DFT results

Compound, Symmetry, Method, Intraband plasma frequency [eV], Root mean square (RMS) electron velocity on the Fermi surface [×10⁵ m/s], Product of electrical resistivity ρ and carrier mean free path λ [×10⁻¹⁶ Ω m²], Smallest intraband plasma frequency [eV], Largest intraband plasma frequency [eV], Resistivity–mean free path product along the best axis [×10⁻¹⁶ Ω m²]
Sr4Al3Ge, "Pmm2, #25", DFT (r2SCAN), 2.31, 3.14, 32.0, 1.40, 2.80, 24.0